Within AM05, Pb$_5$Bi$_2$OSe (space group P4/mmm, #123) is found to have an atomic volume of 30.0 Å³ per atom. K$_2$N$_2$F (space group C2/m, #12) was studied in GGA-PBEsol (remark: doubtful: two programs disagree under PBEsol), where its atomic volume equals 18.1 Å³ per atom.